## the transition state in the aqueous oxidation of the Ge-H bond of GeH(GeH3)2-H (a cluster model of germanium) by H2O2 with NH3, 3 further explicit waters, etchant at 1 mol/L, its parts already together, one-step oxidation; at this point: Ge-O forms, H-O forms, Ge-H breaks, O-O breaks and H transfer
ωB97M-V/SMD//B3LYP-D4 results
remark: probably too high, as this functional overestimates saddles with a long O-O bond
Wiberg bond order (WBO) of the germanium–hydrogen bond to the leaving group: 0.63
IAO charge on the central Ge atom: 0.17 e
IAO-derived partial atomic charge on the H being displaced: 0.06 e
Wiberg bond order (WBO) of the forming germanium–oxygen bond: 0.16

## IrSi (Pnma), freestanding nanowire (growth direction [001], diameter 0.59 nm), 12 atoms per repeat, as Ir6Si6
DFT-r2SCAN results
remark: partly reconstructed from the ideal cut; magnetic here, unlike the bulk, perhaps spuriously
mean bond-length relaxation (d_relaxed − d_ideal)/d_ideal from the ideal cut: 0.5 %
maximum transverse internuclear separation d_max in the wire: 4.9 angstrom

## La dissolved interstitially in a-SiCN:H with 39% H, Fermi level at mid-gap
DD-PBE0 on r2SCAN geometries results
remark: not checked against measurements; the glass is a bond-switching model
lowest-energy charge state: 1 e

## CHNH/NbSi2(10-12) (Si-terminated)
rev-vdW-DF2 results
net Bader charge of the adsorbate: -1.48 e
work-function difference between the surface with and without the adsorbate, one adsorbate per 1.53 nm²: -0.33 eV
ω_max of the adsorbate (harmonic): 3374 cm^-1

## amorphous In-Ga-Zn oxide (In:Ga:Zn = 1:2:1), Zn atom (neighbours O at 1.89, 1.90, 1.93 and 2.10 Å; nearest metal Ga at 3.06 Å; 4.76 Å from the defect) at an O vacancy (charge +1; the missing O was bonded to 1 In, 1 Ga and 1 Zn; nearest metals In at 1.9 Å, Zn at 2.0 Å, Ga at 2.6 Å, Ga at 3.7 Å and Ga at 3.9 Å)
HSE06 on r2SCAN geometries results
remark: a learned potential made the glass; this form is never the stable one in HSE06
spin-up minus spin-down s-electron count in the atomic PAW sphere: 0.001 electrons
atomic p spin population (PAW sphere): 0.001 electrons
atomic d spin population ρ_d within the PAW radius: 0.002 electrons

## N_O in amorphous In-Ga-Zn-O (In:Ga:Zn = 2:3:1), at an O site originally bonded to Ga at 1.91 Å, Zn at 1.95 Å, Zn at 1.98 Å, In at 2.20 Å
HISS results
remark: a learned potential made the glass; not checked against measurements, and a related check on crystals missed; one site in one model; includes a lasting rearrangement of the glass
(+1/-1) transition level below the conduction band: 1.66 eV
(+1/-1) transition level above the valence band: 2.00 eV

## H impurity at the hcp Ru (10-12)[1-210] symmetric tilt GB, 1.46 solute atoms per nm²
DFT-r2SCAN results
remark: this method missed its lab check
segregation energy at the most favorable segregation site, referenced to the lowest-energy bulk Ru site (negative means segregation is favorable): -0.09 eV

## H-saturated Si(100)-2×1 (two H per dimer, one on each Si), band of the Si-H stretch of SiH bonded to three Si (one mode per cell) at the reacting site before the step Si-H* + HfCl4 → Si-Cl* + HfHCl3, 1.2 nm² cell
DFT-PBEsol results
remark: not checked against measurements
infrared intensity per cell for polarization perpendicular to the surface: 13 km/mol

## clean a-InGaZnO4 slab, surface In atom (bonded to 3 O, and to C of the adsorbate; 0.6 Å below the adsorbate-free surface's top heavy atom) beside reacted InEt3 (split into C4H10In (on O) and C2H5 (on In)), coverage 0.86 per nm²
r2SCAN on r2SCAN+rVV10 geometries results
remark: one small patch, and a learned potential made the glass; other products may be lower
ground-state q_Bader(In): 1.61 e
Q_Bader of In (final state, incl. core-hole charge): 2.01 e

## bare GaN(10-10), etch step *NH + HF(g) → F (on 1 Ga) + *NH-H (HF splitting its H-F bond; once the site has reacted with 1 HF), 0.99 nm² cell
rev-vdW-DF2//r2SCAN+rVV10 results
remark: not checked against measurements; a higher saddle may lie on the way
activation barrier relative to the adsorbed reactants: 0.95 eV
transition-state energy minus the sum of the isolated reactant energies: -0.14 eV
reverse barrier height: 1.09 eV

## M-phase (P21/c) HfO2 (001) film with 6 layers of metal ions and vacuum on both sides, 2×1 cell, bare
r2SCAN+rVV10 results
remark: not checked against measurements
effective coordination number (ECoN) of cation layer 1, counted from the surface (average of the two surfaces): 4.9
effective coordination number (ECoN) of cation layer 2, counted from the surface (average of the two surfaces): 6.3
effective coordination number (ECoN) of cation layer 3, counted from the surface (average of the two surfaces): 6.6

## M-phase (P21/c) ZrO2 (-111) film with 3 layers of metal ions and vacuum on both sides, with 4 × (O replaced by 2 F) on each face per 44 Å² cell
r2SCAN+rVV10 results
remark: not checked against measurements; the k-mesh can miss a band edge
ionisation potential averaged over the two faces: 9.91 eV
electron affinity E_vac − E_C (avg. of both sides): 5.17 eV
computed electronic band gap (counting any surface states): 4.75 eV

## the reaction SiICH2CHCH2* → CH2CHCH2* + SiI* on Ni/Si-terminated NiSi(111)
harmonic transition-state theory on r2SCAN+rVV10//rev-vdW-DF2 results
remark: the same calculation in rev-vdW-DF2 missed its lab check on barriers
log10 of the site-normalized backward rate constant in s⁻¹ at unit coverages, 300 °C: -3.2

## intermediate in the aqueous cleavage of the Si-Cl bond of Si(SiH3)3-Cl (a cluster model of silicon after a halogen's etch) by water (helped by HF), 3 further explicit waters, etchant at 1 mol/L, associative path; at this point: adduct
ωB97M-V/SMD//B3LYP-D4 results
Wiberg bond order (WBO) of the silicon–chlorine bond to the leaving group: 0.35
IAO charge on the central Si atom: 0.33 e
IAO-derived partial atomic charge on the Cl being displaced: -0.64 e
WBI of the newly formed Si–O bond: 0.41

## CaNi2Si2 (I4/mmm), r2SCAN structure
DFT-r2SCAN results
v_F (Fermi-surface average): 5.84 ×10⁵ m/s

## beta-Si3N4, vacancy on the N sublattice, 6h N site, charge +1, no free-carrier scattering, averaged over directions
PBEsol (partly with r2SCAN force constants) + T-matrix and Boltzmann transport results
remark: the same calculation in r2SCAN missed its lab check on dopants that give free carriers; the defect's scattering is probably a little low; this method makes the pure crystal's conductivity far too high; a defect's relative effect may be much too large; a lower structure may have been missed; this charge state may not be the stable one
concentration of defects at which the phonon thermal conductivity at 300 K falls by 10%: 4.5e+18 cm⁻³
concentration of defects at which the phonon thermal conductivity at 300 K falls by 50%: 6.7e+19 cm⁻³